{"formula": "low-density amorphous structure of InGaZnO4 at 4.75 grams per cubic centimetre", "case": "Ga atom (bonded to 4 O; 3.70 Å from the defect) at an O vacancy holding two H (charge 0; as two H on metals; the missing O was bonded to 1 In, 1 Ga and 1 Zn; nearest metals Ga at 2.0 Å, Zn at 2.2 Å, In at 2.2 Å, Ga at 3.0 Å and Zn at 3.7 Å)", "xc": "r2SCAN", "remark": "such values missed their lab check; a learned potential made the glass", "quadrupole coupling C_Q of ⁷¹Ga [MHz]": -12.4, "field-gradient asymmetry η": 0.52}
{"formula": "(101) surface of α-cristobalite SiO2 with 4.9 Q³ silanols/nm²", "case": "band of the Mo-C stretch of C bonded to Mo and O (mixed with the skeletal bend at C bonded to Mo and O; the higher in wavenumber of 2 such; one mode per cell) at the reacting site after the step Mo(CO)6 → Mo(CO)5* + CO, 1.6 nm² supercell", "xc": "rev-vdW-DF2", "remark": "such values missed their lab check in r2SCAN+rVV10; the product may have lower forms", "harmonic wavenumber [cm-1]": 476}
{"formula": "polar AbA BcB configuration of parallel bilayer MoSe2", "case": "biaxially strained by +2%, stacking written from the bottom layer up, anion sites capitalized", "xc": "rev-vdW-DF2", "remark": "not checked against measurements", "valence band maximum relative to the vacuum above [eV]": -5.259, "conduction band minimum relative to the vacuum above [eV]": -4.359}
{"formula": "Ti(NH)Br(ad) → Ti(HBr)N(ad) on TiN(100) (N/Ti-terminated)", "xc": "rev-vdW-DF2", "remark": "this method puts whole depositions too far uphill", "reaction energy (each species adsorbed separately) [eV]": 3.02}
{"formula": "dissociation step *CCHCHCCHC → *CCHCHC + *CHC on N/Rh(111) with 4.0 N atoms per nm² already on the surface", "case": "1.01 nm² surface supercell", "xc": "r²SCAN+rVV10//rev-vdW-DF2", "remark": "the same calculation in rev-vdW-DF2 missed its lab check on clean surfaces' barriers; the slab's lower magnetic state isn't used", "reverse activation barrier from the separately adsorbed products [eV]": 1.23, "energy of the transition state less that on the clean surface, both relative to the gas [eV]": 1.18}
{"formula": "stack of pseudomorphic Si on Si0.75Ge0.25(001)", "case": "interface index 1", "xc": "HISS", "remark": "not checked against measurements", "conduction band offset (CBM of Si less that of Si0.75Ge0.25) [eV]": -0.20}
{"formula": "the aqueous cleavage of the Si-O bond of Si(OH)3-OGe(OH)3 (a cluster model of SiGe's oxide) by HF", "case": "3 further explicit waters, etchant at 1 mol/L, associative path", "xc": "PBE0-D3(BJ)/SMD//B3LYP-D4", "remark": "this method missed its lab check", "Gibbs energy of the product complex relative to the separated reactants (25 °C) [kJ/mol]": -5.8}
{"formula": "BN", "sg": "F-43m", "case": "silicon–vacancy defect pair (Si_B–V_N), charge -2, atom: B with 3 N at 1.57 to 1.62 Å and 1 Si at 1.94 Å, 1.9 Å from the defect", "xc": "HSE06 ΔSCF on r²SCAN geometries", "remark": "such values missed their lab check, which had only other elements", "core-level B 1s binding-energy shift (relative to the perfect crystal) [eV]": -3.76}
{"formula": "SiH(NMe2)3 adsorbed on Si(100)-(2×1), with one OH and one H on each dimer, and every OH on the same side of the row", "case": "undissociated, 0.85 molecules/nm²", "xc": "RPBE-D3//r²SCAN+rVV10", "remark": "not checked against measurements", "adsorption energy (negative if bound) [eV]": -0.77}
{"formula": "CH3NHC adsorbed on Ru(0001)", "xc": "rev-vdW-DF2", "remark": "this method missed its lab check", "formation energy (against CH4(g), NH3(g) and H2(g)) [eV]": 1.14}
{"formula": "the reaction Al(CH3)* + H* → Al* + CH4* on Al-terminated Al3Ti(110)", "xc": "RPBE//rev-vdW-DF2", "remark": "this method puts whole depositions too far uphill", "reaction energy (each species adsorbed separately) [eV]": -0.19}
{"formula": "five-coordinate site of GaF3(01-12)", "case": "reaction Ga* + 3 F* + 2 CH3OH(g) → Ga vacancy + GaF(OCH3)2(g) + 2 HF(g) at a top Ga atom (originally bonded to 5 F), surface unit cell of 2.01 nm²", "xc": "RPBE//r²SCAN+rVV10", "remark": "r2SCAN+rVV10 missed its lab check on which materials etch", "overall reaction energy per atom removed [eV]": 2.85}
{"formula": "solid Al(C12H28NSi2)2(Me) (C12H28NSi2 has SMILES CC(C)(C)C(=C[Si](C)(C)C)[N-][Si](C)(C)C)", "case": "P21/c phase, molecular solid, 4 formula units in each primitive cell", "xc": "PBE0-D4//rev-vdW-DF2", "remark": "the same calculation in rev-vdW-DF2 missed its lab check on differences between like compounds", "static sublimation energy (no vibrations) [kJ/mol]": 121.8, "sublimation enthalpy at 298 K (estimated as the static energy minus 2RT) [kJ/mol]": 116.9, "D4 dispersion part of the static sublimation energy [kJ/mol]": 148.9}
{"formula": "glassy Ga2O3", "case": "Ga atom (bonded to 5 O; 3.56 Å from the defect) at an O vacancy holding one H (charge +1; as H on metal; the missing O was bonded to 3 Ga; nearest metals Ga at 1.7 Å, Ga at 1.9 Å, Ga at 2.5 Å, Ga at 3.1 Å and Ga at 3.5 Å)", "xc": "r2SCAN", "remark": "such values missed their lab check; a learned potential made the glass", "quadrupole coupling C_Q of ⁷¹Ga [MHz]": -12.3, "field-gradient asymmetry η": 0.83}
{"formula": "Al8Mo3", "sg": "C2/m", "case": "native aluminum interstitial (Al_i), β = 101°", "xc": "PBEsol", "remark": "the same calculation in r2SCAN missed its lab check on diffusion in compounds", "migration barrier (along a) [eV]": 1.26, "activation energy of diffusion, formation plus migration (along a, stoichiometric crystal at 300 °C) [eV]": 5.07, "migration barrier (along b) [eV]": 0.09, "activation energy of diffusion, formation plus migration (along b, stoichiometric crystal at 300 °C) [eV]": 3.89}
{"formula": "neutral Ni atom interacting with a neutral Hf atom in vacuum", "case": "lowest potential curve found, separated-atom asymptote set to zero", "xc": "scalar-relativistic r²SCAN", "remark": "not checked against measurements", "interaction energy (0.7 Å apart) [eV]": 695.8, "interaction energy (0.8 Å apart) [eV]": 384.3, "interaction energy (0.9 Å apart) [eV]": 219.7}